Calculated properties

According to vdW-DF-cx, an ultrathin sheet of Sn3S2 [P21/m] (1 ML) (remark: doubtful: the k-mesh, or the interpolation on it, may be too coarse) has a density of electronic states g(E) within roughly 0.2 eV on either side of the Fermi level of 0.227 states/eV per atom. At the optB86b-vdW level, a (110)-oriented surface of Au2AgSn [Cmcm] (10.2 Å thick) (remark: doubtful) shows a density of electronic states g(E) within roughly 0.2 eV on either side of the Fermi level of 0.296 states/eV per atom. According to PBEsol, a (010)-oriented surface of TiNbO4 [Cmmm] (10.1 Å thick) has a density of electronic states g(E) within roughly 0.2 eV on either side of the Fermi level of 0.569 states/eV per atom. At the WC level, a (001)-cut slab of NiCu4 (approximately 11 Å thick, {311} in cubic notation, with silver replacing the outermost copper) shows a density of electronic states g(E) within roughly 0.2 eV on either side of the Fermi level of 0.490 states/eV per atom. According to PBE, the (111) surface of L12 TaCo3 [Pm-3m] (6.2 Å film) has a density of electronic states g(E) within roughly 0.2 eV on either side of the Fermi level of 1.754 states/eV per atom. At the PBEsol level, a (110)-oriented surface of Fe2PtNi [Pmmm] (4.2 Å thick) shows a density of electronic states g(E) within roughly 0.2 eV on either side of the Fermi level of 1.180 states/eV per atom, a DOS spin polarization near E_F of -63.18 % and a largest single-site spin moment (m_max) of 2.942 μB. According to PBE, a (11-20)-oriented surface of HfMoC [P3m1] (4.7 Å thick) has a density of electronic states g(E) within roughly 0.2 eV on either side of the Fermi level of 0.610 states/eV per atom. According to LDA, MnHgSeTe [P3m1] (remark: not the ground state) has a density of electronic states g(E) within roughly 0.2 eV on either side of the Fermi level of 0.111 states/eV per atom, a DOS spin polarization near E_F of 20.25 % and a largest single-site spin moment (m_max) of 4.670 μB. At the MS2 level, Ta [Im-3m] shows a density of electronic states g(E) within roughly 0.2 eV on either side of the Fermi level of 1.299 states/eV per atom and an average electron speed at the Fermi level of 6.142 10⁵ m/s. At the r2SCAN level, a (100)-oriented surface of CoPdSi2 [P21] (13.8 Å thick) shows a density of electronic states g(E) within roughly 0.2 eV on either side of the Fermi level of 0.450 states/eV per atom. At the r2SCAN level, AlB2N2P [Imm2] shows a density of electronic states g(E) within roughly 0.2 eV on either side of the Fermi level of 0.091 states/eV per atom. According to PBE, a (110)-cut slab of HfCd (film thickness ~9 Å, {100}-oriented with respect to the parent cubic axes) has a density of electronic states g(E) within roughly 0.2 eV on either side of the Fermi level of 0.793 states/eV per atom. At the PBE level, a (100)-oriented surface of AgCoAl [I4mm] (5.8 Å thick) shows a density of electronic states g(E) within roughly 0.2 eV on either side of the Fermi level of 1.101 states/eV per atom. At the PBE level, Ga2AsBi [R3m] shows a density of electronic states g(E) within roughly 0.2 eV on either side of the Fermi level of 0.093 states/eV per atom. According to LDA, a (10-10)-oriented surface of NiAs-type SnCu (7.1 Å thick) has a density of electronic states g(E) within roughly 0.2 eV on either side of the Fermi level of 0.517 states/eV per atom. According to PBE+D3(BJ), a sheet of Janus PtSSe [P3m1] (3 layers) (remark: doubtful) has a density of electronic states g(E) within roughly 0.2 eV on either side of the Fermi level of 0.153 states/eV per atom. According to r2SCAN+SOC, Ga3PBi2 [Imm2] has a density of electronic states g(E) within roughly 0.2 eV on either side of the Fermi level of 0.044 states/eV per atom. At the PBE level, a (11-20)-oriented surface of WAlN2 [P3m1] (4.5 Å thick) shows a density of electronic states g(E) within roughly 0.2 eV on either side of the Fermi level of 0.247 states/eV per atom. According to PBE, a (110)-oriented surface of CsCl-type LaZn (5.3 Å thick) has a density of electronic states g(E) within roughly 0.2 eV on either side of the Fermi level of 1.509 states/eV per atom. At the PBEsol level, the (110) surface of TiMoN [I41md] (4.4 Å film) shows a density of electronic states g(E) within roughly 0.2 eV on either side of the Fermi level of 1.016 states/eV per atom. According to AM05, a (101)-cut slab of CuO (thickness of about 8 Å, with substitution of the outermost O by Se) (remark: doubtful: the cells may be in different spin or electronic states, so their differences needn't come from the stated change) has a density of electronic states g(E) within roughly 0.2 eV on either side of the Fermi level of 0.534 states/eV per atom, a DOS spin polarization near E_F of 4.87 % and a largest single-site spin moment (m_max) of 0.170 μB. According to PBEsol, a (10-10) film of TaMo3N4 (about 7 Å thick) has a density of electronic states g(E) within roughly 0.2 eV on either side of the Fermi level of 0.566 states/eV per atom. According to PBE, the (11-20) surface of MoP [P-6m2] (8.0 Å film) has a density of electronic states g(E) within roughly 0.2 eV on either side of the Fermi level of 0.890 states/eV per atom. According to PBEsol, Ta3Nb [Cmmm] has a density of electronic states g(E) within roughly 0.2 eV on either side of the Fermi level of 1.439 states/eV per atom and an average electron speed at the Fermi level of 4.479 10⁵ m/s. At the r2SCAN level, a (010)-oriented surface of PtPdGeSi [P21/m] (3.6 Å thick) shows a density of electronic states g(E) within roughly 0.2 eV on either side of the Fermi level of 0.615 states/eV per atom. At the PBE level, a (110)-oriented surface of CoAuSi2 [Pmc21] (9.0 Å thick) shows a density of electronic states g(E) within roughly 0.2 eV on either side of the Fermi level of 0.389 states/eV per atom. At the PBE level, NiCuAl [P3m1] shows a density of electronic states g(E) within roughly 0.2 eV on either side of the Fermi level of 0.549 states/eV per atom, an average electron speed at the Fermi level of 4.819 10⁵ m/s, a Voigt–Reuss–Hill shear modulus of 51.92 GPa, a Young's modulus (Voigt–Reuss–Hill average) of 137.8 GPa, a C11 of 203.1 GPa and a C12 of 94.83 GPa. At the PBEsol level, a (11-20)-oriented surface of Mg4GaBi [R-3m] (9.3 Å thick) (remark: doubtful) shows a density of electronic states g(E) within roughly 0.2 eV on either side of the Fermi level of 0.112 states/eV per atom. According to LDA, the (010) surface of PtNiSi2 [Pmn21] (10.8 Å film) has a density of electronic states g(E) within roughly 0.2 eV on either side of the Fermi level of 0.332 states/eV per atom. At the PW91 level, a (110)-oriented surface of Ta2NbC3 [I4/mmm] (8.9 Å thick) shows a density of electronic states g(E) within roughly 0.2 eV on either side of the Fermi level of 0.348 states/eV per atom. At the vdW-DF2 level, a (110)-cut slab of NiAg (thickness of about 8 Å, with substitution of the outermost Ag by Cu) shows a density of electronic states g(E) within roughly 0.2 eV on either side of the Fermi level of 1.488 states/eV per atom, a DOS spin polarization near E_F of -74.54 % and a largest single-site spin moment (m_max) of 0.533 μB. According to PBEsol, the (10-10) surface of HfN [P63/mmc] (10.8 Å film) has a density of electronic states g(E) within roughly 0.2 eV on either side of the Fermi level of 0.380 states/eV per atom.